First-principles data

1. α-quartz SiO$_{2}$(10$\bar{1}$0) (7.6 vicinal silanols nm⁻²), reaction O-H* + InMe3 → O-InMe2* + CH4 (first ligand exchange), 1.31 nm² cell: ωB97M-V//r2SCAN+rVV10 with a CCSD(T) cluster correction (remark: r2SCAN+rVV10 missed its lab check on barriers) activation barrier (from the adsorbed state) 0.61 eV, transition-state energy (relative to the separated reactants) -0.18 eV, reverse barrier (from the adsorbed products) 2.11 eV, overall barrier (largest rise from any state to a later one, desorption included) 0.61 eV
2. otherwise H-terminated Ge(110), reaction Ga(C2H5)3(g) → Ga(C2H5)2* + C2H5* (dissociative adsorption) at two bonded surface atoms (bare Ge and bare Ge), 1.36 nm² cell: rev-vdW-DF2//r2SCAN+rVV10 (remark: r2SCAN+rVV10 missed its lab check on barriers; a lower path may exist) activation barrier (from the adsorbed state) 0.26 eV, transition-state energy (relative to the separated reactants) -0.43 eV, reverse barrier 1.32 eV, overall barrier (largest rise from any state to a later one) 0.26 eV
3. (110) surface of silicon with every outermost atom terminated by a single hydrogen atom, etch step (*Si)(*SiH)2Si(NH2) + HF(g) → (*Si)(*SiH)SiF(NH2) + *SiH2 (HF breaking the Si-Si chain bond), 1.25 nm² cell: HSE06-D3(BJ)//r2SCAN+rVV10 (remark: r2SCAN+rVV10 missed its lab check on barriers) activation barrier (from the adsorbed state) 2.20 eV, transition-state energy (relative to the separated reactants) 1.69 eV, reverse barrier 1.64 eV
4. β-Si$_{3}$N$_{4}$(0001) (OH: 6.0/nm², NH: 6.0/nm²), reaction O-H* + WF6 → O-WF5* + HF (first ligand exchange), 1.50 nm² cell: RPBE//r2SCAN+rVV10 (remark: r2SCAN+rVV10 missed its lab check on barriers; a lower path may exist; other bonds change too) activation barrier (from the adsorbed state) 0.93 eV, overall barrier (largest rise from any state to a later one, desorption included) 1.66 eV